According to ωB97M(2)//PBE0-D3(BJ), the gas-phase reaction ReO3Br → ReO3 + Br has a bond dissociation enthalpy at 298 K of 353.2 kJ/mol.
According to r2SCAN+rVV10, polar orthorhombic (Pca21) HfO$_2$ with Si on 6.25% of the cation sites ((001) film, -3% biaxial strain, Hf$_{30}$Si$_2$O$_{64}$ SQS cell, homogeneous polarization switching with polar and spacer layers interchanged) has a mean travel of the anions relative to the cations of 0.555 Å and an effective charge of an anion over its travel of -2.01 e.
At the r2SCAN level, a Zn atom (with a share of the trapped electrons; neighbours O at 1.94, 1.96 and 2.03 Å; nearest metal In at 2.64 Å; 2.23 Å from the defect) at an O vacancy (charge 0; the missing O was bonded to 2 In and 2 Zn; nearest metals In at 1.4 Å, Zn at 2.2 Å, Zn at 2.6 Å, Zn at 2.6 Å and In at 2.7 Å) in amorphous mixed oxide of indium, gallium and zinc in the atomic proportions 5:1:6 (remark: such values missed their lab check; a learned potential made the glass) shows a quadrupole coupling C_Q of ⁶⁷Zn of -17.4 MHz and a field-gradient asymmetry η of 0.58.
At the rev-vdW-DF2 level, atomic Si adsorbed on Si-terminated C54-TiSi2(111) precovered with 8.8 Si per nm² (simulation cell of 1.36 nm² in the surface plane) (remark: this method missed its lab check on clean surfaces; the surface itself rearranges) shows a change in adsorption energy from the clean surface (positive if weaker) of 0.33 eV.
According to PBEsol, an interstitial He atom in fcc Cu (minimum-energy geometry along the jump path) (remark: this method missed its lab check) has an isotropic principal value of the elastic dipole (positive if it expands the crystal) of 10.6 eV.
At the HSE06 ΔSCF on r2SCAN geometries level, an In atom (neighbours O at 2.08, 2.09, 2.17, 2.24, 2.37 and 2.40 Å; nearest metal In at 3.01 Å) in amorphous mixed oxide of indium, gallium and zinc in the atomic proportions 4:2:3 (pristine, quenched model 2) (remark: not checked against measurements; a learned potential made the glass) shows a core-level In 3d binding-energy shift (relative to its element's mean in the defect-free film) of 0.21 eV.
At the ωB97M-V//ωB97X-D3(BJ) level, gaseous Pb(OH)2 (name: dihydroxolead) shows a change in the cation's energy on relaxing from the neutral's geometry of -0.57 eV and a change in the anion's energy on relaxing from the neutral's geometry of -0.21 eV.
At the r2SCAN + a Boltzmann size-effect model level, AlB2-type TaB2 (P6/mmm) ((10-10) top surface, current in that plane and perpendicular to [-12-10], single crystal with fully diffuse surfaces) (remark: not checked against measurements; its bulk resistivity comes from a calculation that missed its lab check) shows a thin-film resistivity at 295 K (5 nm thick) of 16.8 μΩ cm, a thin-film resistivity at 295 K (10 nm thick) of 13.8 μΩ cm and a thin-film resistivity at 295 K (20 nm thick) of 12.4 μΩ cm.